1. Nb$_{3}$In intermetallic (space group P4/mmm), neutral niobium on the indium site, 32-atom cell, Nb-rich: r2SCAN+D3(BJ) formation energy 0.3 eV
2. Ti2AgAl3 (space group P3m1), (11-20) surface, 4.4 Å film: HSE12s density of states within about 0.2 eV of the Fermi level 0.622 states/eV per atom